- Li5 O5 Ta1 [C2/m, no. 12]: r2SCAN E_form -2.53 eV per atom
- PbF2 [Fm-3m]: r2SCAN E_form -2.56 eV per atom; vs expt.: formation enthalpy = -161.6 kcal/mol (β, 298 K)
- K3 Po1 Sc3 Se5 [P21/m, no. 11]: r2SCAN E_form -1.76 eV per atom
- Ba2 Ca1 H6 [Cmce, no. 64]: r2SCAN+rVV10 E_form -0.58 eV per atom
- C3 Ti1 V5 [C2/m, no. 12]: r2SCAN+rVV10 E_form -0.56 eV per atom
- calcite (calcium carbonate): HSE06 E_form -2.35 eV per atom; vs expt.: formation enthalpy = -1206.9 kJ/mol (calcite, 298 K)
- Ba2 O5 Si1 Sr1 [I4/mcm, no. 140]: HSE06 E_form -2.93 eV per atom
- Ba1 Tm63 [Fm-3m, no. 225]: PBEsol E_form 0.04 eV per atom
- Ag16 Ge8 Mg7 Pb1 Se32 [P1, no. 1]: HSEsol E_form -0.52 eV per atom
- Zr2TiNi2 [Pnnm]: r2SCAN E_form -0.32 eV per atom
- Cl14 Ni14 Rb1 Si14 Y21 [P-3, no. 147]: r2SCAN+rVV10 E_form -1.42 eV per atom
- Bi2 O1 Sr4 [P21/c, no. 14]: r2SCAN E_form -1.67 eV per atom
- Ni1 Rb2 Se2 [Immm, no. 71]: r2SCAN E_form -0.94 eV per atom
- Ag1 S2 Sc1 [I-42d, no. 122]: r2SCAN E_form -1.29 eV per atom
- Ni1 O2 Sr1 [Pmmn, no. 59]: r2SCAN+U E_form -2.08 eV per atom
- Li7AlNb2O10 [P-1]: r2SCAN E_form -2.68 eV per atom